First-principles data

SevenNet-l3i5 (machine-learned potential) gives orthorhombic Ti3Pt2PdZn2Al (Amm2) a bulk modulus of 145 GPa.
PET-OMat-S (machine-learned potential) predicts that rhombohedral Hf2Cu3Ga (R-3m) has a bulk modulus of 129 GPa.
DFT (PBEsol) gives SrScAgTe3 (Cmcm) a bulk modulus of 44 GPa.
DFT (r2SCAN) predicts that cubic Ba2GaTaO6 (Fm-3m) has a bulk modulus of 173 GPa.
PET-OMat-S (machine-learned potential) gives rhombohedral CoPtSi4 (R-3m) a bulk modulus of 163 GPa.
MACE-MPA-0 (machine-learned potential) gives tetragonal Zr4TiGa (P4/mmm) (remark: doubtful: it relaxed to a cell whose proportions differ from the given one's by over 8%) a bulk modulus of 104 GPa.
DFT (PBEsol) predicts that orthorhombic ZrPtNiCu (Pmmm) has a bulk modulus of 189 GPa.
DFT (PBEsol) predicts that tetragonal ordered Hf0.25Zr0.75WN (I4mm) has a bulk modulus of 280 GPa.
DFT (PBEsol) gives tetragonal ordered Cd0.5Hg0.25Zn0.25S (P-4m2) a bulk modulus of 65 GPa.
GFN1-xTB (tight binding) gives orthorhombic ordered Ga0.25Al0.75P0.75Sb0.25 (Amm2) a bulk modulus of 71 GPa.
MACE-MPA-0 (machine-learned potential) gives tetragonal ordered Zr0.75Hf0.25Zn (P4/mmm) a bulk modulus of 106 GPa.
EAM (force field) gives cubic Ta3Pt (Pm-3n) a bulk modulus of 177 GPa.
MACE-MPA-0 (machine-learned potential) predicts that hexagonal Ta2Nb3C2N3 (P-6m2) has a bulk modulus of 347 GPa.
SevenNet-l3i5+D3(BJ) (machine-learned potential) gives tetragonal MgSeO4 (I-4) a bulk modulus of 10 GPa.
PET-OMAD-S (machine-learned potential) gives cubic Ba2Sb (Fm-3m) a bulk modulus of 27 GPa.
DFT (PBEsol) predicts that tetragonal Sr2CaAl (P4/mmm) has a bulk modulus of 21 GPa.